Formula	Space group	lab value	Theory	Shear elastic modulus [GPa]	E [GPa]
TiV2N3	R-3m	-	r²SCAN	182	461
Al5Se8	R-3m	-	r2SCAN+rVV10	24	64
ReRuP	Pnma	-	r²SCAN	143	370
Pd3SnO8	P2/m	-	r²SCAN	39	100
SrLu3AlSiO9	P21/c	-	r²SCAN	72	184
Mg3GeSbN5	P21	-	r2SCAN+rVV10	72	185
PbSc2O2	I4/mmm	-	r²SCAN	31	82
Na2AuAs	Cmcm	-	r2SCAN+rVV10	19	49
MnNiZn	Cmcm	-	r²SCAN	66	170
Zr8N7	Fm-3m	-	r²SCAN	124	318
Mo2BC	Cmcm	Young's modulus 460 GPa (orthorhombic)	r²SCAN	196	493
Ta5SiSb2	I4/mcm	-	r2SCAN+rVV10	98	254
Cs5SnP3	P21/c	-	r²SCAN	8	21
NbRe4N3	P-6m2	-	r²SCAN	218	552
TiTa2O7	C2/m	-	r2SCAN+U	74	196
ZrV3O8	Pc	-	r2SCAN+U	97	251
VO	R-3	-	r²SCAN	101	249
Y2S3	Fddd	-	r2SCAN+rVV10	33	82
BiB3O6	Pna21	-	r²SCAN	113	270
W7N	C2/m	-	r²SCAN	163	421
TiW3O8	P63mc	-	r2SCAN+U	93	236
CaCo2O4	P2/m	-	r²SCAN	96	242
Ti4GaN2	Cmcm	-	r²SCAN	121	300
MgGa2SiAs4	I-42m	-	r²SCAN	39	99